Formula  Space group  Case  Method  Remark  Result
φ-AgIn2  I4/mcm  point defect Ti_In, 1 of 16 replaced  r²SCAN+rVV10  doubtful  substitution energy E_sub 0.6 eV
Ti3Sn2N5(100) surface  C2/m  slab thickness = 15.0 Å  r2SCAN  -  work function 3.9 eV
CdZn3S4(010) surface  Cm  slab thickness = 9.6 Å  r²SCAN+SOC  doubtful: it includes the strain energy of another functional's geometry  specific surface energy 0.4 J/m2
Rb2MnSe2  Ibam, #72  K substitutional on Rb, 1 in 12  HSE06  not the ground state  calculated widest band gap in the vicinity of the Fermi level 2.507 eV; calculated energy separation between the highest filled and lowest empty states 2.507 eV; net magnetic moment of the simulation cell (spin only) 30 μ_B; largest local spin magnetic moment μ_spin 4.543 μ_B